First-principles data

Formula; Space group; Case; Method; Result
Ca3Pd2Ga3Ge; P-62m; (10-10) surface, 18.8 Å film; r2SCAN meta-GGA; "mean distance to the nearest neighbour 2.772 Å; distance between the film's outermost nuclei 17.67 Å; shortest distance between two atoms 2.568 Å"
FeMnNi3Pt; P4mm; (110) surface, film 7.4 angstroms in thickness; r2SCAN meta-GGA; "density of states within about 0.2 eV of the Fermi level 0.823 states/eV per atom; spin polarisation near the Fermi level -53.38 %; largest spin moment on one atom 4.069 μB"